Within SevenNet-l3i5+D3(BJ) (machine-learned potential), Cd3Bi2S2Cl8 [#12] is found to have a formation energy of -0.99 eV per atom.
Within DFT (LDA), SrPbHf2O6 [#44] is found to have a computed band gap of 3.40 eV.
Within DFT (r2SCAN), ferberite (iron tungstate) [#13] is found to have a shortest distance from O to its first shell of neighbours of 1.816 Å and a longest distance from O to its first shell of neighbours of 2.119 Å.
Within DFT-PBEsol, Fe2Co5Zn [#139] is found to have a formation energy of 0.00 eV per atom.